Calculated properties

r2SCAN+rVV10 run on SiH₃(NiPr₂)(ads) on a-InGaZnO₄, OH site density 6.9 /nm², 0.86 intact molecules per nm² (remark: one small patch, and a learned potential made the glass; the surface is metastable, as it has a lower form) finished: adsorption-induced deformation energy of the surface = 0.15 eV, deformation energy of the adsorbate = 0.10 eV, interaction energy of adsorbate and substrate frozen in their adsorbed geometries = -1.20 eV, nonlocal dispersion contribution to the adsorption energy = -0.55 eV
r2SCAN+rVV10 run on BuNH2 adsorbed on amorphous HfO2 with 6.7 OH per nm², 0.84 intact molecules per nm² (remark: one small patch, and a learned potential made the glass) finished: adsorption-induced deformation energy of the surface = 0.23 eV, deformation energy of the adsorbate = 0.04 eV, interaction energy of adsorbate and substrate frozen in their adsorbed geometries = -1.78 eV, nonlocal dispersion contribution to the adsorption energy = -0.49 eV
r2SCAN+rVV10 run on imidazole adsorbed on amorphous Si3N4 with 4.3 NH2 and 4.3 NH per nm², coverage 0.86 per nm², intact (remark: one small patch, and a learned potential made the glass; the surface is metastable, as it has a lower form) finished: adsorption-induced deformation energy of the surface = 0.14 eV, deformation energy of the adsorbate = 0.03 eV, interaction energy of adsorbate and substrate frozen in their adsorbed geometries = -1.13 eV, nonlocal dispersion contribution to the adsorption energy = -0.29 eV
r2SCAN+rVV10 run on BMe3 adsorbed on fluorinated α-Al2O3(0001), with 15.3 bridging F per nm², 0.73 intact molecules per nm² finished: adsorption-induced deformation energy of the surface = 0.00 eV, deformation energy of the adsorbate = 0.00 eV, interaction energy of adsorbate and substrate frozen in their adsorbed geometries = -0.31 eV, nonlocal dispersion contribution to the adsorption energy = -0.24 eV
r2SCAN+rVV10 run on SiH₃(NiPr₂) adsorbate on an unpassivated Si₀.₅Ge₀.₅(100) substrate, p(2×2) buckled-dimer reconstruction, 0.82 intact molecules per nm² (remark: one random arrangement of the alloy) finished: adsorption-induced deformation energy of the surface = 0.11 eV, deformation energy of the adsorbate = 0.25 eV, interaction energy of adsorbate and substrate frozen in their adsorbed geometries = -1.48 eV, nonlocal dispersion contribution to the adsorption energy = -0.44 eV
r2SCAN+rVV10 run on SiF4 adsorbed on TiN(111), with a full layer of O in the places of the next N, and H on one O in three, coverage 1.08 per nm², intact (remark: an idealized termination) finished: adsorption-induced deformation energy of the surface = 0.02 eV, deformation energy of the adsorbate = 0.06 eV, interaction energy of adsorbate and substrate frozen in their adsorbed geometries = -0.65 eV, nonlocal dispersion contribution to the adsorption energy = -0.23 eV, ZPE change on adsorption = 0.02 eV, highest harmonic vibrational frequency of the adsorbate = 1015 1/cm
r2SCAN+rVV10 run on AlCl₃(ads) on a-SiO₂, OH site density 4.1 /nm², 0.69 intact molecules per nm² (remark: one small patch, and a learned potential made the glass; the surface is metastable, as it has a lower form) finished: adsorption-induced deformation energy of the surface = 0.53 eV, deformation energy of the adsorbate = 0.48 eV, interaction energy of adsorbate and substrate frozen in their adsorbed geometries = -2.86 eV, nonlocal dispersion contribution to the adsorption energy = -0.21 eV, ZPE change on adsorption = 0.03 eV, highest harmonic vibrational frequency of the adsorbate = 579 1/cm
r2SCAN+rVV10 run on aniline adsorbed on hydroxylated wurtzite ZnO(0001), with 5.6 bridging OH per nm², 0.92 intact molecules per nm² (remark: the slab has an unscreened polarization field; a bond of the surface opens) finished: adsorption-induced deformation energy of the surface = 0.71 eV, deformation energy of the adsorbate = 0.05 eV, interaction energy of adsorbate and substrate frozen in their adsorbed geometries = -2.45 eV, nonlocal dispersion contribution to the adsorption energy = -0.59 eV